DFT results

When H4Hg2N2BrCl (Pmm2, no. 25) ((001)-plane biaxial strain: +2.4%) is calculated with DFT (PBEsol), the energy relative to the unstrained cell is 2.518 meV/atom and the mean in-plane stress, positive in tension is 1.172 GPa.

When Ga2TeSe2 (P1, no. 1) is calculated with HSE06 hybrid DFT, the theoretical smallest direct gap is 2.024 eV.

When ScNi2TaO6 (R3, no. 146) is calculated with r2SCAN meta-GGA, the shear modulus (Hill average) is 81.87 GPa, the Young's modulus (Hill average) is 215.2 GPa, the elastic constant C11 is 302.5 GPa, the elastic constant C12 is 143.6 GPa and the elastic constant C13 is 140.6 GPa.

We ran DFT (PBEsol) on ScPb2TaO6 (P4/mbm) (-2% uniaxial strain along [100]) and found that its energy relative to the unstrained cell is 3.784 meV/atom and its uniaxial stress, positive in tension is -4.389 GPa.

When PtAl2SnO6 (R3, no. 146) is calculated with r2SCAN meta-GGA, the theoretical band gap is 0.00 eV.

We ran HSE12 on Y2Pt4In3 (P-3m1) and found that its density of states within about 0.2 eV of the Fermi level is 0.336 states/eV per atom.

We ran DFT (PBEsol) on Nb2MoIr3Co6 (Pmmm) and found that its density of states within about 0.4 eV of the Fermi level is 0.846 states/eV per atom, its spin polarisation near the Fermi level is -0.83 % and its largest spin moment on one atom is 0.080 μB.

When ScPd2Co (P4/mmm, no. 123) is calculated with DFT (PBEsol), the magnetic moment is 0.40 μB per atom.

When CoAg2Cu (P4/mmm, no. 123) is calculated with DFT-LDA (remark: doubtful), the mean Fermi velocity is 2.837 10⁵ m/s and the spin polarisation near the Fermi level is -71.65 %.

We ran r2SCAN meta-GGA on cubic double perovskite Ba2MgWO6 and found that its shear modulus (Hill average) is 82.91 GPa, its Young's modulus (Hill average) is 206.9 GPa, its elastic constant C11 is 219.8 GPa, its elastic constant C12 is 95.41 GPa and its elastic constant C44 is 100.5 GPa.

When rhombohedral BiFeO3 (R3c) (+2% biaxial strain in the (11-20) plane) is calculated with SevenNet-l3i5 (machine-learned potential), the energy relative to the unstrained cell is 4.594 meV/atom and the mean in-plane stress, positive in tension is 2.756 GPa.

We ran r2SCAN meta-GGA on PtNi4Zn (Cmmm, no. 65) (ferromagnetically ordered) and found that its magnetic moment is 0.42 μB per atom.

When MnAg6Pt2 (Immm, no. 71) (collinear AFM, moments changing sign from one (001) plane to the next) is calculated with r2SCAN meta-GGA, the theoretical band gap is 0.00 eV.

When Hf2Ti2PdCu (Cmmm, no. 65) (-3.6% biaxial strain in (001), no Poisson relaxation) is calculated with r2SCAN meta-GGA, the mean distance to the nearest neighbour is 2.710 Å, the shortest distance from Cu to its first shell of neighbours is 2.697 Å and the longest distance from Cu to its first shell of neighbours is 3.000 Å.

When SnSi5N8 (Pm, no. 6) (under +2.25% shear between [010] and [001]) is calculated with HSE06 hybrid DFT, the mean distance to the nearest neighbour is 1.745 Å, the shortest distance from Sn to its first shell of neighbours is 1.925 Å and the longest distance from Sn to its first shell of neighbours is 1.994 Å.

When TaCrW2C3 (R3m, no. 160) is calculated with revTPSS, the density of states within about 0.2 eV of the Fermi level is 0.553 states/eV per atom.